{"formula": "Au2PdW3Hf6", "sg": "Cmmm", "xc": "PET-MAD-S 1.6 (machine-learned potential)", "energy of formation [eV/atom]": -0.31}
{"formula": "Cu6Zn2N", "sg": "Fm-3m", "xc": "PET-OMat-S (machine-learned potential)", "energy of formation [eV/atom]": 0.13}
{"formula": "LaCaNaF6", "sg": "P3", "xc": "WC", "energy of formation [eV/atom]": -3.76}
{"formula": "Ta2GeSi3", "sg": "P4/nmm", "xc": "HSE06 hybrid DFT", "remark": "doubtful: it includes the strain energy of another functional's geometry", "energy of formation [eV/atom]": -0.38}
{"formula": "CdPdSr", "sg": "P-6m2", "xc": "DFT (PBEsol)", "energy of formation [eV/atom]": -0.46}
{"formula": "Ba3Zn3SbAs2H3", "sg": "R3", "xc": "PBEsol+D3(BJ)", "energy of formation [eV/atom]": -0.74}
{"formula": "Al3In3PAs5", "sg": "P3m1", "xc": "HSE06 hybrid DFT", "remark": "doubtful: it includes the strain energy of another functional's geometry", "energy of formation [eV/atom]": -0.47}
{"formula": "In8PdNi3", "sg": "Pm-3m", "xc": "SCAN+rVV10", "energy of formation [eV/atom]": -0.26}
{"formula": "AlGa2Zr", "sg": "P4/mmm", "xc": "MS-B86bl", "energy of formation [eV/atom]": -0.51}
{"formula": "Al4Ti2Ta", "sg": "I4/mmm", "xc": "r2SCAN meta-GGA", "energy of formation [eV/atom]": -0.31}
{"formula": "Hg3Mn3Se4Te2", "sg": "P3m1", "xc": "r2SCAN meta-GGA", "remark": "not the ground state", "energy of formation [eV/atom]": -0.48}
{"formula": "GaInPAs", "sg": "Pm", "xc": "SevenNet-l3i5 (machine-learned potential)", "energy of formation [eV/atom]": -0.30}
{"formula": "Sn5C2Si3", "sg": "R3m", "xc": "optB88-vdW", "remark": "doubtful: it includes the strain energy of another functional's geometry", "energy of formation [eV/atom]": 0.77}
{"formula": "Pb3GeTe8", "sg": "P422", "xc": "HSE06 hybrid DFT", "energy of formation [eV/atom]": -0.16}
{"formula": "BiIn2Ni3", "sg": "P-6m2", "xc": "DFT (PBEsol)", "energy of formation [eV/atom]": -0.12}
{"formula": "CdSnN2", "sg": "R-3m", "xc": "DFT-LDA", "energy of formation [eV/atom]": -0.07}
{"formula": "Be2Pb3S5", "sg": "R-3m", "xc": "r2SCAN meta-GGA", "energy of formation [eV/atom]": -0.48}
{"formula": "Sn2Ir2Mg", "sg": "P-3m1", "xc": "r2SCAN meta-GGA", "energy of formation [eV/atom]": -0.34}
{"formula": "BiLi2RbBr6", "sg": "R-3", "xc": "DFT (PBEsol)", "energy of formation [eV/atom]": -1.42}
{"formula": "Mo4SnS3Se7", "sg": "P3m1", "xc": "rVV10", "energy of formation [eV/atom]": -0.37}
{"formula": "CsSrAs", "sg": "P4/nmm", "xc": "DFT (PBEsol)", "energy of formation [eV/atom]": -0.81}
{"formula": "Au2ZrSr", "sg": "P4/mmm", "xc": "HSE06 hybrid DFT", "energy of formation [eV/atom]": -0.52}
{"formula": "Cd4SnSSe4", "sg": "R3m", "xc": "r2SCAN meta-GGA", "energy of formation [eV/atom]": -0.62}
{"formula": "In2PdLa", "sg": "Cmcm", "xc": "DFT-LDA", "remark": "doubtful: it includes the strain energy of another functional's geometry", "energy of formation [eV/atom]": -0.70}
{"formula": "Ga2AlN2As", "sg": "P3m1", "xc": "PET-MAD-S 1.6 (machine-learned potential)", "energy of formation [eV/atom]": -0.53}
{"formula": "ReLi2Br4Cl2", "sg": "P-1", "xc": "rVV10", "remark": "not the ground state", "energy of formation [eV/atom]": -1.21}
{"formula": "FeSc3O", "sg": "Pm-3m", "xc": "r²SCAN+rVV10", "energy of formation [eV/atom]": -1.29}
{"formula": "Li2K2SeTe", "sg": "P4mm", "xc": "AM05", "energy of formation [eV/atom]": -1.10}
{"formula": "Al3Ru2Ni", "sg": "P-3m1", "xc": "PET-OMat-S (machine-learned potential)", "energy of formation [eV/atom]": -0.70}
{"formula": "VW3CN", "sg": "Imm2", "xc": "HSE06 hybrid DFT", "energy of formation [eV/atom]": -0.23}
{"formula": "Mn2Ge2STe3", "sg": "R3m", "xc": "DFT (PBEsol)", "remark": "not the ground state", "energy of formation [eV/atom]": -0.06}
{"formula": "Sn3Ni2", "sg": "P-3m1", "xc": "DFT (PBEsol)", "energy of formation [eV/atom]": -0.11}